DFT results

| Crystal | System | Theory | Remark | Segregation energy relative to a substitutional site in bulk Mo (negative = favorable segregation) [eV] |
|---|---|---|---|---|
| Ca at the Σ7 (321)[-111] symmetric tilt grain boundary in bcc Mo | substituting for Mo 2.0 Å from the boundary plane, one solute atom per 0.93 nm² | r2SCAN meta-GGA | this method missed its lab check | -0.38 |
| Cu at the coincidence interface of Mo(110) with Ti(0001) | most stable interstitial site, one solute atom per 1.05 nm², matched at 15:14 surface cells, rotated by 0.4°, Ti strained by 1.4% and -0.6% | r2SCAN meta-GGA | not checked against measurements; an idealized interface, with no sites tried inside the Ti; the partner has distorted; may depend strongly on the coverage | -1.48 |
| Pb-segregated Mo(001)/TiN(001) coincidence interface | substituting for Mo 1.2 Å from the interface plane, one solute atom per 0.79 nm², matched at 8:9 surface cells, rotated by 45°, TiN strained by -0.7% and -0.7% | r2SCAN meta-GGA | not checked against measurements; an idealized interface, with no sites tried inside the TiN | -1.18 |
| Ga at the coincidence interface of Mo(110) with β-Si3N4(0001) | substituting on the most open Mo site, one solute atom per 1.05 nm², matched at 15:2 surface cells, rotated by 19.5°, Si3N4 strained by 3.6% and 1.5% | r2SCAN meta-GGA | not checked against measurements; an idealized interface, with no sites tried inside the Si3N4 | -0.65 |